Calculated properties

| formula | system | method | remark | ⁷¹Ga quadrupolar coupling constant C_Q [MHz] |
|---|---|---|---|---|
| a-InGaZnO$_4$ (cooling rate 270 K/ps) | Ga atom (bonded to 5 O; 3.22 Å from the defect) at interstitial H (charge -1; as a hydroxyl; nearest metals Ga at 2.4 Å, In at 2.6 Å, In at 2.6 Å, Zn at 3.0 Å and Ga at 3.2 Å) | LAK on r²SCAN geometries | such values missed their lab check; a learned potential made the glass; it may ionize in a larger cell; metals trap two of the electrons, and in HSE06 such forms are almost never as stable as charge +1; includes a lasting rearrangement of the glass | -14.0 |